Compound, Space group, System, Functional, Remark, Result
cubic IrAl, Pm-3m, "freestanding [110]-oriented nanowire, 0.8 nm in diameter,, 16 atoms/cell, cell formula Al8Ir8", r2SCAN, -, density of states at the Fermi level 0.339 states/(eV atom)
NiSi2, Fm-3m, "free-standing 0.45 nm thick (100) film, 3 atomic layers, both faces Si-terminated", PBEsol on rescaled r2SCAN geometries, -, density of states at the Fermi level 0.461 states/(eV atom)
cubic Au, Fm-3m, "freestanding 0.41-nm-thick (100)-oriented thin film, 2-layer slab", RPBE on rescaled r2SCAN geometries, -, density of states at the Fermi level 0.350 states/(eV atom)
cubic Cu, Fm-3m, "freestanding [100]-oriented nanowire, 0.61 nm in diameter,, periodic cell containing 9 atoms", RPBE on rescaled r2SCAN geometries, -, density of states at the Fermi level 0.641 states/(eV atom)
PtSi, Pnma, "randomly placed Si vacancies, 6.0 per 100 lattice sites, or 12% of the Si sites", PBEsol, "the perfect host distorts too; a cell changed shape, which a film might not allow", density of states at the Fermi level 0.25 states/(eV atom)
tetragonal TaP, I41md, "freestanding [100]-oriented nanowire, 1.2 nm in diameter,, 24 atoms/cell, cell formula Ta12P12", r2SCAN, "magnetic here, unlike the bulk, perhaps spuriously; functionals differ widely on its moments; not relaxed again in its lowest spin state; another spin state competes", density of states at the Fermi level 0.367 states/(eV atom)
amorphous Ru2Al3 (a-Ru2Al3), -, quenched from the melt, LDA on PBEsol geometries, a learned potential made the glass, density of states at the Fermi level 0.45 states/(eV atom); energy above the I4/mmm crystal 0.282 eV/atom
cubic RuAl, Pm-3m, "freestanding [100]-oriented nanowire, 1.47 nm in diameter,, 38 atoms/cell, cell formula Al19Ru19", PBEsol + non-self-consistent spin-orbit coupling on rescaled r2SCAN geometries, functionals differ widely on its moments, density of states at the Fermi level 1.01 states/(eV atom)
orthorhombic RhSi, Pnma, "freestanding [010]-oriented nanowire, 0.47 nm in diameter,, 4 atoms/cell, cell formula Rh2Si2", RPBE on rescaled r2SCAN geometries, -, density of states at the Fermi level 0.782 states/(eV atom)
orthorhombic NiSi, Pnma, "freestanding 3-nm-thick (010)-oriented thin film, 18-layer slab", PBEsol on rescaled r2SCAN geometries, -, density of states at the Fermi level 0.284 states/(eV atom)
cubic Al3Sc, Pm-3m, "freestanding 2.36-nm-thick (111)-oriented thin film, 10-layer slab", r2SCAN, -, density of states at the Fermi level 0.357 states/(eV atom)
hexagonal Co, P63/mmc, "randomly located hydrogen interstitial defects (H_i), 3.1 defects per 100 lattice sites, initialized ferromagnetically", PBEsol, -, density of states at the Fermi level 0.82 states/(eV atom)
Mo, Im-3m, "free-standing 0.94 nm diameter [111] nanowire, 12 atoms per repeat", RPBE on rescaled r2SCAN geometries, functionals differ widely on its moments, density of states at the Fermi level 1.28 states/(eV atom)
cubic NiAl, Pm-3m, "freestanding 3.04-nm-thick (110)-oriented thin film, 15 atomic layers thick, top surface covered by an ordered fluorine overlayer at 8.6 atoms nm⁻²", PBEsol on rescaled r2SCAN geometries, -, density of states at the Fermi level (per atom of the conductor) 0.422 states/(eV atom)
cubic RuSi, Pm-3m, "freestanding [100]-oriented nanowire, 0.81 nm in diameter,, 12 atoms/cell, cell formula Ru6Si6", r2SCAN, "magnetic here, unlike the bulk, perhaps spuriously; functionals differ widely on its moments; its moments gain little, and may vanish with more k-points", density of states at the Fermi level 0.617 states/(eV atom)
W, Im-3m, "free-standing 3.01 nm thick (100) film, 19 atomic layers", RPBE on rescaled r2SCAN geometries, -, density of states at the Fermi level 0.644 states/(eV atom)
tetragonal WSi2, I4/mmm, "chemical (antisite) disorder, LRO parameter 0.50, ordered = 1, random = 0", PBEsol, "the lattice partly rebuilt itself on relaxing; a cell changed shape, which a film might not allow", density of states at the Fermi level 0.36 states/(eV atom); energy above the perfect crystal 0.432 eV/atom
tetragonal Mo2N, I41/amd, "freestanding 0.37-nm-thick (101)-oriented thin film, atomic layers: 6, termination: Mo on both faces, as-cut spacing to next Mo/N layer: 0.94 Å", RPBE on rescaled r2SCAN geometries, -, density of states at the Fermi level 0.872 states/(eV atom)
hexagonal Ti, P63/mmc, "randomly located carbon interstitial defects (C_i), 3.1 for every 100 atomic sites of the perfect crystal", PBEsol, -, density of states at the Fermi level 0.85 states/(eV atom)
hexagonal Al3Ir, P63/mmc, "chemical (antisite) disorder, LRO parameter 0.00, ordered = 1, random = 0", r2SCAN on PBEsol geometries, "the perfect host distorts too; the lattice partly rebuilt itself on relaxing; a cell changed shape, which a film might not allow; not fully relaxed", density of states at the Fermi level 0.27 states/(eV atom); energy above the perfect crystal 0.252 eV/atom
cubic TaC, Fm-3m, "N randomly substituted for C, 6% of C sites, equivalent to 2.9 per 100 total lattice sites", LDA on PBEsol geometries, -, density of states at the Fermi level 0.33 states/(eV atom)
orthorhombic TiSi2, Fddd, "randomly located oxygen interstitial defects (O_i), 11.9 for every 100 atomic sites of the perfect crystal", PBEsol, the interstitials may not be on their most stable site; not fully relaxed, density of states at the Fermi level 0.36 states/(eV atom)
amorphous Hf2Si (a-Hf2Si), -, quenched from the melt, LDA on PBEsol geometries, not fully relaxed; a learned potential made the glass, density of states at the Fermi level 0.75 states/(eV atom); energy above the I4/mcm crystal 0.310 eV/atom
cubic Mo3Al, Pm-3n, "chemical (antisite) disorder, LRO parameter 0.00, ordered = 1, random = 0", r2SCAN on PBEsol geometries, -, density of states at the Fermi level 0.64 states/(eV atom); energy above the perfect crystal 0.273 eV/atom
cubic Ir, Fm-3m, "freestanding 1.78-nm-thick (111)-oriented thin film, 8 atomic layers thick, top surface covered by an ordered nitrogen overlayer at 7.8 atoms nm⁻²", r2SCAN, the adsorbed layer is unstable against desorbing as molecules, density of states at the Fermi level (per atom of the conductor) 1.02 states/(eV atom)
cubic Al, Fm-3m, "freestanding [100]-oriented nanowire, 0.45 nm in diameter,, periodic cell containing 4 atoms", r2SCAN, "magnetic here, unlike the bulk, perhaps spuriously; another spin state competes", "density of states at the Fermi level (broadened, with the Fermi level inside its gap) 0.0592 states/(eV atom)"
tetragonal MoSi2, I4/mmm, "Si randomly substituted for Mo, 17% of Mo sites, equivalent to 5.8 per 100 total lattice sites", PBEsol, -, density of states at the Fermi level 0.25 states/(eV atom)
hexagonal MoP, P-6m2, "freestanding 1.12-nm-thick (10-10)-oriented thin film, asymmetric slab of 8 atomic layers, ordered H adlayer (9.7 atoms/nm²) on the P-terminated top surface", RPBE on rescaled r2SCAN geometries, -, density of states at the Fermi level (per atom of the conductor) 0.583 states/(eV atom)
tetragonal TaAs, I41md, "freestanding 0.67-nm-thick (112)-oriented thin film, asymmetric slab of 6 atomic layers, Ta-terminated top surface", PBEsol + non-self-consistent spin-orbit coupling on rescaled r2SCAN geometries, functionals differ widely on its moments, density of states at the Fermi level 0.773 states/(eV atom)
Ni2Si, Pnma, "randomly placed Ni vacancies, 6.2 per 100 lattice sites, or 9% of the Ni sites", PBEsol, -, density of states at the Fermi level 0.44 states/(eV atom)
cubic CoAl, Pm-3m, "freestanding 3.02-nm-thick (111)-oriented thin film, atomic layers: 37, termination: Al on both faces", PBEsol, -, density of states at the Fermi level 0.374 states/(eV atom)
cubic RhAl, Pm-3m, "freestanding [111]-oriented nanowire, 0.57 nm in diameter,, 10 atoms/cell, cell formula Al5Rh5", r2SCAN, -, "density of states at the Fermi level (broadened, with the Fermi level inside its gap) 0.364 states/(eV atom)"